quartz (SiO₂) [P3₂21], B-Hf pair (BSi–HfSi), net charge -1 e | r2SCAN meta-GGA (remark: such values missed their lab check) | O 1s binding energy shift relative to defect-free bulk in the initial-state approximation (single atom 3.2 Å from the defect centre) -1.23 eV | Si 2p binding energy shift relative to defect-free bulk in the initial-state approximation (single atom 3.2 Å from the defect centre) -1.13 eV | Si 2p binding energy shift relative to defect-free bulk in the initial-state approximation (single atom 3.5 Å from the defect centre) -1.14 eV | Si 2p binding energy shift relative to defect-free bulk in the initial-state approximation (single atom 3.7 Å from the defect centre) -1.01 eV | Si 2p binding energy shift relative to defect-free bulk in the initial-state approximation (single atom 3.8 Å from the defect centre) -1.23 eV | Si 2p binding energy shift relative to defect-free bulk in the initial-state approximation (single atom 4.1 Å from the defect centre) -0.93 eV